Relaxed structures from a DFT study of a Ga vacancy near the interface of Al2SiO5 on GaN(0001)

They can include metastable forms and reference structures, such as a clean host or a free molecule. Learned potentials proposed many of the starting structures, and made any amorphous part.

A periodic cell (Al30Ga74H4N75O76Si15, charge +3), relaxed in r2SCAN:
274
Lattice="11.4785 0 0 -0.4415 11.47 0 0.5053 -0.5656 23.5528" pbc="T T T"
N 0.453 1.66 0.04
N 7.24 8.609 0.042
N 0.995 10.133 0.044
N 2.699 3.977 0.06
N 8.067 5.557 0.082
N 10.284 7.849 0.062
N 9.379 10.872 0.086
Ga 8.455 0.724 0.49
Ga 5.398 1.492 0.459
Ga 2.243 2.179 0.541
Ga 7.575 3.737 0.533
Ga 4.522 4.523 0.528
Ga 3.638 7.537 0.507
Ga 5.854 9.834 0.546
Ga 2.824 10.535 0.538
Ga 10.677 3.017 0.597
Ga 1.399 5.307 0.559
Ga 9.873 6.005 0.574
Ga 6.697 6.837 0.613
Ga 0.584 8.325 0.641
Ga 8.935 9.078 0.714
Ga -0.334 11.37 0.687
N 8.467 0.69 2.493
N 5.392 1.452 2.483
N 2.299 2.188 2.494
N 7.613 3.738 2.518
N 3.614 7.568 2.538
N 5.843 9.885 2.533
N 10.705 2.977 2.586
N 4.516 4.496 2.557
N 1.425 5.284 2.567
N 9.827 6.038 2.553
N 6.718 6.812 2.588
N 0.567 8.32 2.589
N 8.95 9.107 2.644
N 2.752 10.626 2.554
N -0.336 11.384 2.641
Ga 2.747 3.978 2.948
Ga 3.631 0.94 3.027
Ga 0.557 1.708 3.091
Ga 5.856 3.233 3.137
Ga 6.71 0.184 3.164
Ga 8.922 2.463 3.16
Ga 11.132 4.775 3.181
Ga 8.048 5.531 3.164
Ga 4.942 6.299 3.156
Ga 1.891 7.052 3.217
Ga 10.27 7.813 3.215
Ga 7.154 8.598 3.197
Ga 4.082 9.345 3.163
Ga 1.002 10.096 3.211
Ga 9.348 10.903 3.217
N 6.652 0.222 5.138
N 9.014 2.452 5.129
N 5.873 3.234 5.104
N 11.136 4.761 5.133
N 8.044 5.525 5.129
N 4.896 6.245 5.131
N 4.026 9.408 5.146
N 3.303 1.237 5.173
N 0.985 1.805 5.188
N 2.638 3.507 5.195
N 1.878 6.97 5.175
N 10.262 7.827 5.167
N 7.141 8.608 5.159
N 0.981 10.075 5.166
N 9.409 10.942 5.174
N 2.318 2.204 5.282
Ga 8.476 0.703 5.802
Ga 5.369 1.532 5.804
Ga 10.752 3.02 5.807
Ga 7.655 3.739 5.769
Ga 4.57 4.453 5.799
Ga 1.372 5.213 5.823
Ga 9.799 6.048 5.777
Ga 6.697 6.794 5.766
Ga 3.627 7.567 5.804
Ga 0.548 8.281 5.83
Ga 8.928 9.109 5.796
Ga 5.808 9.88 5.798
Ga 0.156 -0.141 5.862
Ga 2.673 10.61 5.859
N 8.477 0.688 7.735
N 5.302 1.472 7.719
N 10.768 2.939 7.725
N 7.614 3.713 7.711
N 4.457 4.465 7.716
N 1.462 5.197 7.735
N 9.84 6.019 7.71
N 6.689 6.781 7.708
N 3.635 7.572 7.737
N 8.937 9.101 7.739
N 5.811 9.871 7.738
N 11.604 -0.06 7.788
N 0.576 8.335 7.772
N 2.725 10.672 7.785
Ga 6.686 0.196 8.35
Ga 8.05 5.527 8.317
Ga 8.96 2.455 8.387
Ga 5.829 3.243 8.388
Ga 11.152 4.745 8.387
Ga 4.925 6.274 8.411
Ga 1.897 7.029 8.405
Ga 10.27 7.814 8.372
Ga 7.148 8.577 8.363
Ga 4.064 9.341 8.443
Ga 9.345 10.879 8.433
Ga 3.554 0.988 8.475
Ga 0.634 1.712 8.454
Ga 2.733 3.898 8.458
Ga 0.984 10.12 8.504
N 8.071 5.542 10.228
N 6.7 0.23 10.256
N 8.957 2.485 10.329
N 5.813 3.261 10.314
N 11.167 4.744 10.313
N 1.887 7.034 10.32
N 10.299 7.804 10.294
N 7.137 8.564 10.292
N 3.629 0.911 10.42
N 0.51 1.687 10.391
N 2.741 3.993 10.4
N 4.931 6.248 10.352
N 4.058 9.295 10.38
N 9.312 10.858 10.393
N 0.974 10.16 10.486
Ga 7.604 3.791 10.865
Ga 9.825 6.034 10.87
Ga 6.715 6.772 10.896
Ga 5.839 9.878 10.904
Ga 8.433 0.706 10.97
Ga 5.404 1.459 10.966
Ga 2.285 2.201 10.959
Ga 10.695 3 11.016
Ga 1.424 5.293 11.002
Ga 0.57 8.307 10.956
Ga 8.903 9.015 11.005
Ga 11.482 -0.075 11.08
Ga 4.508 4.507 11.088
Ga 3.629 7.512 11.123
Ga 2.808 10.575 11.153
H 9.028 8.675 12.484
O 6.043 10.379 12.592
O 7.58 3.821 12.704
O 9.788 5.67 12.701
O 6.83 6.389 12.672
O 0.956 8.193 12.745
O 8.359 1.078 12.825
O 5.462 1.813 12.809
O 2.232 2.086 12.797
O 11.093 0.365 12.914
O 11.098 3.153 12.898
O 4.165 4.152 12.935
O 1.17 5.448 12.882
O 3.559 7.046 12.885
O 3.321 10.413 12.9
Al 7.124 2.251 13.42
Al 11.119 4.828 13.528
Al 8.191 5.423 13.526
Al 0.608 1.775 13.556
Al 3.875 2.223 13.637
Al 2.164 6.628 13.824
Al 9.505 0.168 13.895
O 8.143 10.08 14.025
Si 6.454 10.08 14.09
Si 0.554 8.819 14.185
Al 6.343 7.041 14.279
O 1.335 10.203 14.448
Si 2.878 10.777 14.4
Si 4.291 4.75 14.475
O 10.494 8.866 14.476
O 8.118 7.024 14.612
O 5.919 8.65 14.586
O 3.474 0.874 14.663
O 8.812 4.464 14.873
O 5.575 5.589 14.855
Al 8.838 8.616 14.863
O 6.477 -0.277 15.15
O 7.137 2.41 15.085
O 2.958 5.496 15.121
O 1.171 7.542 15.077
O 0.791 1.761 15.223
O 4.106 3.237 15.157
O 11.207 5.264 15.293
O 9.735 0.774 15.457
O 3.562 10.265 15.859
Si 9.776 4.774 16.062
Al 0.103 6.781 16.436
O 8.616 9.192 16.44
Al 5.625 -0.383 16.648
Al 1.096 0.888 16.618
Si 6.709 2.449 16.58
Al 3.695 2.395 16.777
O 5.349 1.524 16.856
O 10.11 3.419 16.942
O 0.772 10.632 16.897
Al 9.517 1.355 17.014
Al 2.763 5.045 16.994
O 9.687 6.145 16.965
O 1.741 3.54 17.051
O 6.64 3.903 17.226
O 2.725 1.009 17.33
O 1.458 6.204 17.432
O 11.164 8.188 17.385
Al 2.666 10.658 17.404
O 7.809 1.621 17.534
O 4.027 3.901 17.75
O 3.891 6.635 17.71
O 6.7 6.814 17.738
Al 11.702 3.276 17.801
Si 8.143 9.701 17.84
O 6.531 10.131 17.753
O 11.304 1.414 17.922
Si 0.396 9.455 17.97
O 9.374 -0.281 18.22
Al 8.424 6.766 18.224
O 2.029 9.084 18.198
O 4.221 10.822 18.222
Al 2.407 7.355 18.44
Si 5.315 6.922 18.533
Al 5.583 4.104 18.585
O 8.428 8.464 18.864
Al 5.45 10.083 19.219
O 11.25 10.199 19.229
Al 10.746 0.143 19.255
O 11.32 4.101 19.312
O 8.806 5.334 19.278
O 4.963 8.317 19.33
Al 7.535 1.717 19.368
O 9.141 2.559 19.505
O 6.206 2.826 19.642
O 5.394 5.597 19.558
Si 9.71 4.114 19.712
O 7.109 0.067 19.946
O 2.07 7 20.051
O 10.667 0.901 20.907
O 5.359 10.043 21.097
O 1.76 -0.364 21.311
O 1.418 2.561 21.285
O 10.051 3.843 21.346
O 2.324 4.731 21.267
O 9.391 7.29 21.304
O 7.633 1.93 21.366
O 4.608 2.591 21.421
Al 0.438 4.233 21.44
O 6.362 7.494 21.353
O 2.941 9.051 21.385
O 8.059 9.872 21.367
Al 9.41 2.143 21.52
Si 6.236 2.922 21.478
O 6.693 4.465 21.517
Al 5.676 5.871 21.472
O 0.3 6.037 21.471
Si 2.415 6.359 21.473
O 4.053 6.672 21.512
Al 4.625 8.43 21.469
O 0.227 8.661 21.459
Si 6.768 10.816 21.471
Al 0.817 0.989 21.723
Al 3.048 3.215 21.739
Al 7.939 8.146 21.671
Si 10.877 7.321 21.848
Si 1.522 9.593 21.802
H 4.091 0.316 22.52
H 8.532 5 22.613
H 9.88 10.23 22.619
N 7.185 -0.346 23.266
N 9.458 1.929 23.433
N 6.317 2.689 23.433
N 2.317 6.523 23.366
N 4.108 0.342 23.543
N 11.686 4.17 23.476
N 5.479 5.72 23.539
N 4.641 8.732 23.49

A periodic cell (Al30Ga74H4N75O76Si15, charge +4, net moment 1 μB), relaxed in r2SCAN:
274
Lattice="11.4785 0 0 -0.4415 11.47 0 0.5053 -0.5656 23.5528" pbc="T T T"
N 0.497 1.662 0.038
N 8.096 5.538 0.031
N 10.332 7.842 0.037
N 1.042 10.129 0.028
N 2.729 3.962 0.072
N 9.435 10.868 0.068
N 4.986 6.266 0.379
Ga 8.516 0.728 0.466
Ga 5.445 1.454 0.456
Ga 2.309 2.141 0.546
Ga 7.597 3.716 0.506
Ga 3.616 7.581 0.536
Ga 5.935 9.832 0.537
Ga 10.721 3.014 0.604
Ga 4.508 4.432 0.639
Ga 1.449 5.294 0.606
Ga 9.901 6.006 0.57
Ga 6.798 6.846 0.614
Ga 2.861 10.548 0.562
Ga 0.616 8.331 0.65
Ga 8.974 9.077 0.672
Ga -0.284 11.374 0.685
N 5.463 1.421 2.45
N 8.522 0.691 2.468
N 2.391 2.114 2.463
N 7.635 3.737 2.506
N 9.827 6.058 2.534
N 3.634 7.557 2.547
N 5.888 9.871 2.514
N 2.796 10.579 2.526
N 10.74 2.992 2.586
N 4.51 4.454 2.647
N 1.445 5.264 2.594
N 6.753 6.81 2.583
N 0.588 8.32 2.594
N 8.976 9.112 2.607
N -0.292 11.391 2.651
Ga 2.739 3.896 3.039
Ga 3.716 0.882 3.1
Ga 0.637 1.721 3.063
Ga 8.955 2.464 3.143
Ga 5.885 3.191 3.138
Ga 4.968 6.283 3.144
Ga 6.771 0.172 3.152
Ga 11.123 4.805 3.19
Ga 8.064 5.522 3.169
Ga 1.907 7.041 3.223
Ga 10.285 7.826 3.209
Ga 7.191 8.598 3.185
Ga 4.126 9.33 3.168
Ga 1.05 10.1 3.208
Ga 9.387 10.903 3.188
N 0.985 2.623 4.914
N 1.853 3.517 4.91
N 3.834 0.745 5.039
N 6.768 0.181 5.125
N 9.001 2.46 5.117
N 5.88 3.205 5.115
N 11.021 4.892 5.146
N 8.015 5.538 5.134
N 4.943 6.293 5.12
N 7.161 8.61 5.142
N 4.088 9.329 5.141
N 1.886 7.003 5.177
N 10.263 7.876 5.166
N 1.021 10.098 5.174
N 9.391 10.913 5.153
Ga 8.513 0.707 5.815
Ga 5.451 1.446 5.808
Ga 10.66 3.139 5.831
Ga 7.674 3.737 5.774
Ga 9.74 6.124 5.802
Ga 6.726 6.841 5.777
Ga 3.64 7.557 5.822
Ga 0.565 8.281 5.836
Ga 8.9 9.097 5.808
Ga 5.84 9.874 5.8
Ga 4.862 4.587 5.88
Ga 1.276 5.303 5.85
Ga 2.771 10.577 5.859
Ga 11.078 11.028 5.963
N 8.502 0.693 7.748
N 5.388 1.454 7.73
N 10.695 2.985 7.735
N 7.598 3.733 7.715
N 4.501 4.505 7.718
N 1.418 5.276 7.749
N 9.812 6.054 7.733
N 6.692 6.801 7.718
N 5.827 9.868 7.745
N 11.568 -0.109 7.809
N 3.634 7.56 7.752
N 0.56 8.361 7.777
N 8.925 9.102 7.75
N 2.748 10.603 7.796
N 2.303 2.195 8.053
Ga 8.037 5.539 8.339
Ga 6.725 0.184 8.374
Ga 0.473 1.691 8.431
Ga 8.922 2.473 8.407
Ga 5.833 3.221 8.404
Ga 2.745 4.044 8.42
Ga 11.125 4.777 8.406
Ga 4.94 6.308 8.441
Ga 1.881 7.071 8.425
Ga 10.263 7.832 8.401
Ga 7.148 8.583 8.395
Ga 3.681 0.879 8.45
Ga 4.083 9.319 8.459
Ga 1.012 10.117 8.536
Ga 9.312 10.863 8.476
N 8.054 5.546 10.247
N 6.707 0.221 10.283
N 8.934 2.488 10.346
N 5.8 3.261 10.319
N 11.149 4.753 10.323
N 1.874 7.057 10.338
N 10.29 7.814 10.321
N 7.135 8.568 10.324
N 3.637 0.902 10.402
N 0.477 1.682 10.369
N 2.73 4.015 10.366
N 4.923 6.259 10.368
N 4.065 9.295 10.396
N 9.299 10.856 10.415
N 0.968 10.162 10.51
Ga 2.275 2.201 10.896
Ga 7.584 3.795 10.882
Ga 9.809 6.041 10.885
Ga 6.704 6.778 10.921
Ga 5.836 9.882 10.946
Ga 8.431 0.71 11.003
Ga 5.404 1.457 10.972
Ga 10.677 3.006 11.012
Ga 1.413 5.304 10.994
Ga 0.558 8.314 10.995
Ga 8.898 9.019 11.044
Ga 11.47 -0.077 11.09
Ga 4.495 4.51 11.072
Ga 3.621 7.524 11.141
Ga 2.807 10.579 11.152
H 9.047 8.722 12.527
O 6.009 10.378 12.64
O 2.216 2.072 12.743
O 7.546 3.817 12.716
O 9.761 5.662 12.71
O 6.797 6.386 12.69
O 5.449 1.81 12.813
O 0.9 8.177 12.8
O 11.065 0.354 12.913
O 8.352 1.069 12.855
O 11.085 3.147 12.885
O 4.135 4.15 12.899
O 1.141 5.461 12.862
O 3.521 7.066 12.898
O 3.288 10.412 12.902
Al 7.11 2.246 13.434
Al 0.596 1.763 13.521
Al 11.108 4.821 13.508
Al 8.161 5.429 13.527
Al 3.85 2.23 13.605
Al 2.097 6.672 13.806
Al 9.486 0.147 13.929
Si 6.412 10.064 14.139
O 8.099 10.068 14.086
Si 0.497 8.834 14.234
Al 6.314 7.032 14.303
Si 4.231 4.762 14.433
O 1.283 10.229 14.437
Si 2.83 10.792 14.388
O 8.093 7.024 14.618
O 5.873 8.633 14.625
O 10.444 8.908 14.555
O 3.448 0.89 14.65
O 8.725 4.454 14.874
O 5.507 5.592 14.853
Al 8.788 8.614 14.93
O 7.14 2.322 15.106
O 4.052 3.249 15.12
O 2.88 5.49 15.056
O 1.11 7.552 15.121
O 6.44 -0.309 15.217
O 0.752 1.701 15.186
O 11.172 5.222 15.273
O 9.727 0.699 15.513
O 3.493 10.265 15.846
Si 9.737 4.728 16.024
Al 11.524 6.743 16.466
O 8.514 9.105 16.532
Al 0.96 0.765 16.559
Si 6.643 2.411 16.578
Al 5.507 -0.326 16.655
Al 3.507 2.381 16.702
O 5.249 1.53 16.85
O 10.064 3.347 16.856
O 1.726 3.478 16.892
Al 2.701 5.021 16.893
O 9.672 6.099 16.937
O 0.665 10.522 16.882
Al 9.445 1.349 17.039
O 6.553 3.887 17.168
O 2.602 0.941 17.272
O 1.425 6.159 17.427
Al 2.56 10.614 17.374
O 3.854 6.601 17.472
O 6.728 6.84 17.533
O 11.085 8.102 17.49
O 7.741 1.648 17.596
Al 11.686 3.222 17.669
O 3.91 3.864 17.72
O 11.267 1.381 17.893
Si 8.099 9.693 17.929
O 6.507 10.195 17.903
Si 0.328 9.392 18.017
O 9.357 -0.309 18.237
Al 8.425 6.774 18.16
Si 5.295 6.907 18.217
O 1.975 9.034 18.192
O 4.12 10.788 18.206
Al 2.428 7.315 18.38
Al 5.467 4.031 18.488
O 8.354 8.421 18.944
O 11.341 4.177 19.093
O 4.874 8.194 19.122
Al 5.276 9.893 19.128
Al 10.721 0.147 19.266
O 8.789 5.353 19.269
O 5.374 5.617 19.297
O 11.221 10.191 19.26
Al 7.567 1.933 19.44
O 9.225 2.615 19.449
Si 9.801 4.173 19.631
O 6.153 2.955 19.689
O 2.243 6.962 20.016
O 7.451 0.382 20.253
O 10.694 0.943 20.902
O 5.502 10.021 20.93
Al 5.603 6.02 20.988
O 1.778 -0.352 21.299
O 1.45 2.58 21.302
O 10.209 3.904 21.262
O 2.438 4.714 21.29
O 9.493 7.224 21.271
O 6.398 7.529 21.253
O 7.726 2.508 21.398
O 0.327 8.638 21.424
O 3.025 9.129 21.353
O 8.169 9.823 21.358
Si 6.902 10.793 21.447
Al 9.469 2.234 21.494
O 4.603 2.385 21.453
Al 0.537 4.233 21.531
O 0.475 6.061 21.474
Si 2.438 6.343 21.477
Si 6.144 2.999 21.56
O 4.109 6.713 21.6
Al 8.026 8.103 21.56
Al 4.668 8.498 21.59
Al 0.838 1.001 21.717
O 6.12 4.611 21.746
Al 3.108 3.171 21.756
Si 10.97 7.314 21.834
Si 1.583 9.617 21.791
H 4.156 0.309 22.494
H 8.601 5.003 22.563
H 9.937 10.235 22.599
N 7.249 -0.368 23.234
N 9.505 1.939 23.411
N 2.355 6.521 23.388
N 4.164 0.315 23.517
N 6.313 2.677 23.471
N 11.731 4.181 23.495
N 7.792 8.018 23.521
N 4.702 8.749 23.499

A periodic cell (Al30Ga74H4N75O76Si15, net moment 1 μB), relaxed in r2SCAN:
274
Lattice="11.4785 0 0 -0.4415 11.47 0 0.5053 -0.5656 23.5528" pbc="T T T"
N 3.593 0.921 0.019
N 7.241 8.607 0.042
N 0.995 10.134 0.03
N 0.473 1.662 0.052
N 2.699 3.963 0.08
N 8.078 5.552 0.076
N 10.285 7.846 0.059
N 9.386 10.872 0.076
Ga 8.465 0.724 0.505
Ga 5.392 1.495 0.484
Ga 3.641 7.532 0.536
Ga 7.578 3.733 0.551
Ga 4.514 4.516 0.568
Ga 1.415 5.296 0.618
Ga 9.88 6.003 0.608
Ga 6.7 6.827 0.623
Ga 5.851 9.832 0.562
Ga 2.819 10.549 0.576
Ga 2.245 2.188 0.677
Ga 10.695 3.002 0.652
Ga 0.587 8.332 0.653
Ga 8.941 9.082 0.723
Ga -0.325 11.381 0.72
N 8.48 0.687 2.485
N 5.41 1.446 2.461
N 7.606 3.738 2.518
N 4.521 4.496 2.537
N 3.618 7.556 2.534
N 5.849 9.88 2.53
N 2.758 10.606 2.535
N 2.302 2.187 2.605
N 10.704 2.978 2.591
N 1.424 5.295 2.565
N 9.829 6.038 2.567
N 6.726 6.81 2.581
N 0.564 8.329 2.587
N 8.951 9.101 2.639
N -0.334 11.379 2.631
Ga 6.722 0.189 3.167
Ga 3.648 0.921 3.155
Ga 8.928 2.468 3.181
Ga 5.84 3.226 3.154
Ga 2.751 3.986 3.151
Ga 11.144 4.762 3.212
Ga 8.05 5.525 3.179
Ga 4.949 6.283 3.167
Ga 1.883 7.055 3.23
Ga 10.276 7.814 3.23
Ga 7.16 8.595 3.204
Ga 4.079 9.338 3.173
Ga 1.006 10.114 3.232
Ga 9.366 10.9 3.232
Ga 0.551 1.701 3.303
N 6.734 0.181 5.134
N 3.797 0.769 5.068
N 8.924 2.471 5.138
N 5.844 3.232 5.121
N 2.794 4.202 5.066
N 8.046 5.527 5.141
N 4.954 6.29 5.132
N 4.073 9.337 5.143
N 0.479 1.677 5.188
N 11.132 4.763 5.161
N 1.861 7.066 5.181
N 10.264 7.825 5.18
N 7.156 8.594 5.159
N 0.984 10.111 5.184
N 9.369 10.879 5.177
Ga 11.598 -0.06 5.827
Ga 8.505 0.693 5.79
Ga 5.418 1.473 5.791
Ga 10.724 2.963 5.787
Ga 7.61 3.739 5.767
Ga 4.544 4.503 5.786
Ga 1.394 5.277 5.807
Ga 9.813 6.035 5.779
Ga 6.714 6.804 5.767
Ga 3.639 7.555 5.794
Ga 0.544 8.344 5.829
Ga 8.926 9.1 5.795
Ga 5.829 9.867 5.785
Ga 2.732 10.592 5.83
N 8.5 0.686 7.746
N 5.385 1.462 7.732
N 10.686 2.981 7.748
N 7.593 3.734 7.725
N 4.506 4.51 7.731
N 1.426 5.277 7.749
N 9.829 6.036 7.726
N 6.703 6.796 7.721
N 3.641 7.556 7.744
N 5.822 9.867 7.743
N 11.562 -0.108 7.804
N 0.563 8.357 7.786
N 8.926 9.088 7.753
N 2.743 10.603 7.79
N 2.301 2.201 8.084
Ga 6.725 0.191 8.344
Ga 8.049 5.534 8.313
Ga 3.675 0.881 8.426
Ga 0.468 1.68 8.402
Ga 8.928 2.475 8.376
Ga 5.821 3.247 8.376
Ga 2.76 4.051 8.406
Ga 11.143 4.755 8.37
Ga 4.948 6.284 8.405
Ga 1.884 7.063 8.396
Ga 10.269 7.821 8.37
Ga 7.152 8.579 8.363
Ga 4.072 9.317 8.429
Ga 9.345 10.859 8.428
Ga 0.982 10.136 8.484
N 8.07 5.548 10.241
N 6.71 0.224 10.268
N 8.941 2.489 10.341
N 5.809 3.263 10.32
N 11.163 4.753 10.322
N 1.893 7.052 10.33
N 10.303 7.811 10.309
N 7.139 8.566 10.304
N 3.644 0.9 10.401
N 0.485 1.686 10.379
N 2.741 4.014 10.38
N 4.936 6.257 10.364
N 4.068 9.293 10.383
N 9.304 10.851 10.415
N 0.977 10.166 10.502
Ga 5.407 1.462 10.949
Ga 2.282 2.2 10.882
Ga 7.595 3.794 10.859
Ga 9.826 6.04 10.863
Ga 6.715 6.778 10.896
Ga 5.842 9.881 10.9
Ga 8.436 0.71 10.969
Ga 10.688 3.006 10.992
Ga 1.425 5.303 10.976
Ga 0.577 8.318 10.955
Ga 8.903 9.013 11.015
Ga 11.479 -0.073 11.065
Ga 4.503 4.509 11.061
Ga 3.637 7.519 11.121
Ga 2.813 10.577 11.132
H 9.004 8.639 12.493
O 6.011 10.358 12.606
O 2.23 2.093 12.748
O 7.567 3.834 12.707
O 9.787 5.678 12.71
O 6.832 6.407 12.683
O 8.346 1.088 12.838
O 5.453 1.817 12.806
O 0.959 8.176 12.765
O 11.084 0.37 12.917
O 11.093 3.158 12.896
O 4.159 4.162 12.925
O 1.181 5.453 12.875
O 3.567 7.071 12.899
O 3.309 10.407 12.894
Al 7.109 2.264 13.415
Al 0.614 1.779 13.52
Al 11.133 4.834 13.5
Al 8.185 5.433 13.513
Al 3.861 2.239 13.608
Al 2.15 6.658 13.802
Al 9.501 0.187 13.895
O 8.134 10.097 14.016
Si 6.446 10.086 14.097
Si 0.548 8.822 14.191
Al 6.343 7.047 14.288
O 1.326 10.21 14.444
Si 2.871 10.787 14.384
Si 4.275 4.764 14.459
O 10.488 8.885 14.478
O 3.458 0.886 14.638
O 8.119 7.039 14.624
O 5.931 8.656 14.621
O 8.754 4.481 14.883
O 5.558 5.599 14.855
Al 8.829 8.636 14.854
O 7.106 2.409 15.084
O 4.081 3.249 15.143
O 2.948 5.516 15.11
O 1.154 7.545 15.092
O 6.468 -0.273 15.159
O 0.789 1.735 15.193
O 11.193 5.249 15.274
O 9.726 0.761 15.474
O 3.549 10.275 15.849
Si 9.761 4.759 16.038
Al 0.094 6.759 16.443
O 8.624 9.243 16.424
Al 1.06 0.829 16.576
Si 6.668 2.445 16.579
Al 5.61 -0.366 16.653
O 5.3 1.529 16.842
Al 3.622 2.412 16.762
O 10.106 3.372 16.861
O 0.757 10.583 16.878
Al 9.489 1.38 17.019
O 1.775 3.519 16.977
Al 2.78 5.056 16.977
O 9.693 6.119 16.962
O 6.609 3.9 17.221
O 2.686 0.985 17.304
O 1.46 6.189 17.428
O 11.152 8.156 17.407
Al 2.653 10.644 17.398
O 7.767 1.606 17.523
Al 0.238 3.248 17.71
O 3.889 6.62 17.693
O 6.709 6.793 17.728
O 4.01 3.897 17.756
Si 8.142 9.71 17.836
O 6.528 10.139 17.758
O 11.311 1.397 17.886
Si 0.385 9.431 17.977
O 9.361 -0.27 18.238
Al 8.428 6.742 18.232
O 2.021 9.065 18.2
O 4.208 10.816 18.218
Si 5.32 6.908 18.521
Al 2.411 7.335 18.453
Al 5.566 4.089 18.598
O 8.438 8.452 18.827
O 11.316 4.11 19.167
Al 5.441 10.072 19.219
O 11.236 10.201 19.213
Al 10.746 0.158 19.257
O 8.819 5.309 19.27
O 4.964 8.312 19.276
Al 7.544 1.726 19.383
O 9.168 2.54 19.421
O 5.386 5.593 19.548
O 6.204 2.818 19.634
Si 9.754 4.086 19.658
O 7.092 0.079 19.963
O 2.066 6.963 20.055
O 10.681 0.903 20.908
O 5.353 10.024 21.083
O 1.746 -0.374 21.29
O 7.674 1.976 21.334
O 1.419 2.564 21.296
O 10.112 3.806 21.286
O 2.329 4.724 21.302
O 9.388 7.299 21.294
O 6.359 7.496 21.34
O 8.047 9.855 21.338
O 4.614 2.616 21.409
O 0.234 8.643 21.443
O 2.932 9.044 21.356
Si 6.247 2.935 21.508
O 6.705 4.479 21.493
Al 5.676 5.875 21.502
O 0.274 6.017 21.462
Si 2.427 6.352 21.494
O 4.058 6.678 21.497
Al 4.612 8.435 21.523
Si 6.761 10.8 21.477
Al 9.44 2.136 21.552
Al 0.458 4.229 21.557
Al 7.935 8.138 21.693
Al 0.835 0.988 21.753
Al 3.051 3.203 21.785
Si 1.52 9.589 21.808
Si 10.874 7.312 21.854
H 4.048 0.357 22.551
H 8.543 4.998 22.608
H 9.895 10.23 22.61
N 7.186 -0.343 23.25
N 9.471 1.931 23.439
N 6.322 2.692 23.408
N 2.317 6.523 23.364
N 11.692 4.165 23.502
N 5.48 5.717 23.524
N 4.635 8.733 23.489
